| Compound | Symmetry | Functional | Result |
|---|---|---|---|
| Sr4Ca3Sn3N2 | Cmmm | r²SCAN | reflectance (450 nm) 39 %; reflectance (550 nm) 39 %; reflectance (633 nm) 38 %; reflectance (650 nm) 37 % |
| ordered Rb0.5Li0.5MnI4 | P-3 | r2SCAN+U+rVV10 | plasma frequency 1.47 eV; rms Fermi velocity 2.25 ×10⁵ m/s; resistivity times mean free path 57.0 ×10⁻¹⁶ Ω m²; lowest plasma frequency 1.31 eV; highest plasma frequency 1.54 eV; resistivity times mean free path along best axis 53.1 ×10⁻¹⁶ Ω m² |
| Au4GeBi2 | P21/m | r²SCAN | volume 23.0 Å³/atom |
| La5Sn2Sb | I4/mcm | r²SCAN | states at the Fermi level 0.68 per eV per atom |